r²SCAN run on α-molybdenum digermanide(100) slab, d_slab = 6.3 Å finished: electronic density of states near the Fermi level (within about 0.2 eV) = 0.589 states/eV per atom
LDA run on tetragonal Mo-Cu-Ni-Al compound Mo2CuNiAl8 (P4/mmm), neutral molybdenum vacancy defect (next to 8 Al and 2 Ni), calculated in a cell of 24 atoms finished: electronic density of states near the Fermi level (within about 0.4 eV) = 0.381 states/eV per atom
r²SCAN+rVV10 run on WMoS4 (P-6m2), Sb substituting for W, 1 in 4 (remark: doubtful: it includes the strain energy of another functional's geometry) finished: ΔE_sub = 5.7 eV
PBEsol run on orthorhombic ordered Si0.5Ge0.5(100) slab (Imm2), H-terminated 3.9 Å slab finished: theoretical band gap = 2.0 eV [measured: Si0.5Ge0.5 (alloy, amorphous): optical gap = 1.43 eV (film, hydrogenated a-Si,Ge:H, about 50 at.% Ge, magnetron sputtered, Tauc plot)]
r²SCAN run on monoclinic SnGeSi2O8 (Pm) finished: harmonic average of the effective mass of holes over crystal directions = 1.385 m_e
PBEsol run on MnFeTi2O6 (R3), Co substituting for Mn, 1 in 4 finished: electronic density of states near the Fermi level (within about 0.4 eV) = 0.370 states/eV per atom, net magnetic moment of the simulation cell (spin only) = 0.000 μB, largest on-site spin moment = 3.415 μB
SCAN run on monoclinic Sb2SSeI2 (P2_1/m) finished: theoretical widest gap in the density of states around EF = 1.528 eV, theoretical energy gap between occupied and unoccupied states = 1.528 eV
PBE run on cadmium indium aluminum sulfide (CdInAlS4), 2D form (remark: doubtful) finished: ionization potential = 5.3 eV
RPBE+D3 run on orthorhombic ordered Cd0.25Zn0.75O (Amm2) (remark: doubtful: it includes the strain energy of another functional's geometry) finished: ΔHf = -1.2 eV atom⁻¹
LDA run on orthorhombic GeTiO4(100) slab (Cmmm), d_slab = 9.7 Å finished: ionization potential = 7.8 eV
r²SCAN+rVV10 run on Y3Pd4 (R-3), Ni substituting for Pd (site 2 of 3), 1 in 16 finished: electronic density of states near the Fermi level (within about 0.4 eV) = 0.486 states/eV per atom
HSE06 run on germanium monosulfide, 2D form finished: theoretical widest gap in the density of states around EF = 2.494 eV, theoretical energy gap between occupied and unoccupied states = 2.494 eV